{"formula": "monoclinic RbCuCoCl4", "sg": "P21/m, No. 11", "xc": "r2SCAN+U+rVV10", "me* along b [mₑ]": 22}
{"formula": "orthorhombic C2H7N4NaO2", "sg": "Pnma, No. 62", "xc": "r2SCAN+rVV10", "me* along b [mₑ]": 3.4, "electron effective mass along [001] [mₑ]": 7.9, "electron effective mass along the a axis [mₑ]": 14}
{"formula": "trigonal LiZnAlF6", "sg": "P-31c, No. 163", "xc": "DFT (r2SCAN)", "electron effective mass in the ab plane [mₑ]": 0.60, "electron effective mass along [001] [mₑ]": 0.70}
{"formula": "hexagonal Li2O2", "sg": "P-62m, No. 189", "xc": "DFT (r2SCAN)", "electron effective mass in the ab plane [mₑ]": 14, "electron effective mass along [001] [mₑ]": 0.28}
{"formula": "Na2HgPdF8", "sg": "P2/m", "xc": "DFT (r2SCAN)", "me* along b [mₑ]": 3.9, "effective mass of electrons at an angle of 3° to [10−1] [mₑ]": 12, "effective mass of electrons at an angle of 3° to [101] [mₑ]": 39}
{"formula": "trigonal Rb3DyV2O8", "sg": "P-3m1, No. 164", "xc": "DFT (r2SCAN)", "electron effective mass in the ab plane [mₑ]": 1.3, "electron effective mass along [001] [mₑ]": 3.1}
{"formula": "C17H12O4", "sg": "P-1", "xc": "r2SCAN+rVV10", "me* (2° from c*) [mₑ]": 4.9, "effective mass of electrons at an angle of 5° to [110] [mₑ]": 7.8, "me* (21° from a*) [mₑ]": 18}
{"formula": "rhombohedral AgVI3", "sg": "R-3, No. 148", "xc": "r2SCAN+U+rVV10", "electron effective mass in the ab plane [mₑ]": 1.7, "electron effective mass along [001] [mₑ]": 1.8}
{"formula": "orthorhombic Mg2PdO4", "sg": "Cmmm, No. 65", "xc": "DFT (r2SCAN)", "electron effective mass along [001] [mₑ]": 0.82, "me* along b [mₑ]": 1.1, "electron effective mass along the a axis [mₑ]": 1.1}
{"formula": "triclinic C14H30N4O10", "sg": "P-1, No. 2", "xc": "r2SCAN+rVV10", "me* (20° from a*) [mₑ]": 17, "effective mass of electrons at an angle of 21° to [1−10] [mₑ]": 38}
{"formula": "Tl3Ce2YS6", "sg": "C2/m", "xc": "r2SCAN+rVV10", "effective mass of electrons at an angle of 4° to [101] [mₑ]": 4.9, "effective mass of electrons at an angle of 9° to [10−1] [mₑ]": 9.1, "me* along b [mₑ]": 11}
{"formula": "BaSrTeS", "sg": "R3m", "xc": "r2SCAN+rVV10", "electron effective mass in the ab plane [mₑ]": 0.40, "electron effective mass along [001] [mₑ]": 0.43}
{"formula": "monoclinic KNbS4", "sg": "C2/c, No. 15", "xc": "r2SCAN+rVV10", "effective electron mass along c* [mₑ]": 0.36, "electron effective mass along the a axis [mₑ]": 1.1, "me* along b [mₑ]": 1.7}
{"formula": "triclinic C10H8N2OS2", "sg": "P-1, No. 2", "xc": "r2SCAN+rVV10", "effective mass of electrons at an angle of 16° to [10−1] [mₑ]": 3.0, "effective mass of electrons at an angle of 12° to [101] [mₑ]": 4.1, "electron effective mass at 13° from the normal to the ac plane [mₑ]": 9.0}
{"formula": "FrLiCu2Cl4", "sg": "I222", "xc": "r2SCAN+rVV10", "electron effective mass along the a axis [mₑ]": 0.49, "me* along b [mₑ]": 0.57, "electron effective mass along [001] [mₑ]": 0.77}
{"formula": "triclinic Cu2MnPaO6", "sg": "P1, No. 1", "xc": "r2SCAN+U", "me* at 8° from b [mₑ]": 4.7, "me* (17° from c*) [mₑ]": 16, "me* (5° from a*) [mₑ]": 44}
{"formula": "PtS2Cl6", "sg": "P-1", "xc": "r2SCAN+rVV10", "effective mass of electrons at an angle of 13° to [1−10] [mₑ]": 0.40, "effective mass of electrons at an angle of 18° to [101] [mₑ]": 1.1, "effective mass of electrons at an angle of 16° to [110] [mₑ]": 10}
{"formula": "monoclinic C6H12ClNO3", "sg": "P21, No. 4", "xc": "r2SCAN+rVV10", "me* along b [mₑ]": 2.9, "effective mass of electrons at an angle of 7° to [10−1] [mₑ]": 3.7, "effective mass of electrons at an angle of 8° to [101] [mₑ]": 7.2}
{"formula": "monoclinic Pm4N2S3", "sg": "C2/m, No. 12", "xc": "DFT (r2SCAN)", "me* along b [mₑ]": 0.46, "me* (8° from [100]) [mₑ]": 2.1, "me* (8° from c*) [mₑ]": 6.4}
{"formula": "trigonal NaTlCdCl6", "sg": "P-31c, No. 163", "xc": "r2SCAN+rVV10", "electron effective mass in the ab plane [mₑ]": 0.88, "electron effective mass along [001] [mₑ]": 0.93}
{"formula": "monoclinic Li3Pm2SmS6", "sg": "C2/m, No. 12", "xc": "DFT (r2SCAN)", "electron effective mass along the a axis [mₑ]": 0.45, "me* along b [mₑ]": 0.45, "effective electron mass along c* [mₑ]": 0.52}
{"formula": "AcHTe", "sg": "P-6m2", "xc": "r2SCAN+rVV10", "electron effective mass in the ab plane [mₑ]": 0.23, "electron effective mass along [001] [mₑ]": 0.51}
{"formula": "orthorhombic YCuSnSeS2", "sg": "Cmcm, No. 63", "xc": "DFT (r2SCAN)", "electron effective mass along the a axis [mₑ]": 0.41, "me* along b [mₑ]": 0.54, "electron effective mass along [001] [mₑ]": 1.0}
{"formula": "orthorhombic Ba5As2O2", "sg": "Ima2, No. 46", "xc": "r2SCAN+rVV10", "electron effective mass along the a axis [mₑ]": 0.25, "electron effective mass along [001] [mₑ]": 0.45, "me* along b [mₑ]": 0.49}
{"formula": "C16H11N5S2", "sg": "P-1", "xc": "r2SCAN+rVV10", "effective electron mass at 4° to the c direction [mₑ]": 1.2, "electron effective mass at 4° from the normal to the ac plane [mₑ]": 5.9, "conduction-band effective mass along the bc-plane normal [mₑ]": 48}
{"formula": "triclinic C12H8O3S", "sg": "P-1, No. 2", "xc": "r2SCAN+rVV10", "effective mass of electrons at an angle of 14° to [110] [mₑ]": 1.8, "effective mass of electrons at an angle of 18° to [1−1−1] [mₑ]": 2.4, "effective mass of electrons at an angle of 9° to [1−11] [mₑ]": 9.0}
{"formula": "monoclinic CsH2BrF8", "sg": "C2/m, No. 12", "xc": "DFT (r2SCAN)", "electron effective mass along the a axis [mₑ]": 9.0, "me* along b [mₑ]": 15}
{"formula": "triclinic TlNiF6", "sg": "P-1, No. 2", "xc": "r2SCAN+U", "effective mass of electrons at an angle of 4° to [10−1] [mₑ]": 3.5, "effective mass of electrons at an angle of 13° to [110] [mₑ]": 5.9, "effective mass of electrons at an angle of 24° to [1−11] [mₑ]": 15}
{"formula": "CsAsSe3", "sg": "P21", "xc": "r2SCAN+rVV10", "me* (20° from a*) [mₑ]": 0.47, "me* along b [mₑ]": 0.62, "effective electron mass at 20° to the c direction [mₑ]": 1.3}
{"formula": "monoclinic Na3TbEr2S6", "sg": "C2/m, No. 12", "xc": "DFT (r2SCAN)", "electron effective mass along the a axis [mₑ]": 0.48, "me* along b [mₑ]": 0.48, "effective electron mass along c* [mₑ]": 0.72}
{"formula": "trigonal Sr2CaBi2", "sg": "P-3m1, No. 164", "xc": "r2SCAN+rVV10", "electron effective mass in the ab plane [mₑ]": 0.14, "electron effective mass along [001] [mₑ]": 0.13}
{"formula": "triclinic C10H18O3", "sg": "P-1, No. 2", "xc": "r2SCAN+rVV10", "effective mass of electrons at an angle of 14° to [1−10] [mₑ]": 2.5, "effective mass of electrons at an angle of 8° to [110] [mₑ]": 12}